{"formula": "vacuum-separated Hf0.5Zr0.5O2 (111) slab containing 10 cation planes and constructed from the non-centrosymmetric orthorhombic structure (space group Pca2_1)", "case": "polar axis c, Hf and Zr in alternate planes, with 1 × (F⁻ added on the positive face and O replaced by F on the negative face) per 45 Å² cell", "xc": "r²SCAN+rVV10", "remark": "not checked against measurements", "mean cation–O bond length for 4-coordinate O on the positively polarized surface [angstrom]": 2.18, "mean QTAIM charge of O with 4 nearest-neighbour cations at the polarisation's positive face [e]": -1.35}